r2SCAN+D3(BJ) gives As replacing S (As(S)) (site 5 of 6) in WVS3Te [P3m1] (substituted fraction x = 1/18) a ΔE_sub of 1.6 eV. vdW-DF2 gives La3Au3As2PH3 [R3] an atomic volume of 21 Å3/atom. GGA-PBEsol predicts that a neutral vacancy on the Sb sublattice (V(Sb)) in HfZrCSb [P63mc] (32-site supercell, all Δμ = 0 relative to the elemental phases) has a formation energy E_f of 2.3 eV. vdW-DF3-opt2 predicts that a (10-10)-oriented Nb6CN2 surface [P-31m] (d_slab = 9.2 Å) has an E_vac − E_F of 3.9 eV. LDA gives MgIrZn [Imma] a density of electronic states g(E) within roughly 0.4 eV on either side of the Fermi level of 0.547 states/eV per atom. GGA-PBEsol predicts that a (100)-oriented Mn2Fe5Al surface [I4/mmm] (d_slab = 9.7 Å) has a magnetization M of 1.4 Bohr magnetons per atom. HSE06 predicts that a (11-20)-oriented SrOs2O6 surface [P-31m] (d_slab = 10.6 Å) (remark: doubtful: it includes the strain energy of another functional's geometry) has a γ_surf of 0.3 J m-2. r²SCAN gives Cd substituting for Li (3-fold site) in Li2O [Pnma] (1 in 32) a cell spin magnetic moment of 1 μ_B and a largest local spin magnetic moment μ_spin of 0.166 μ_B.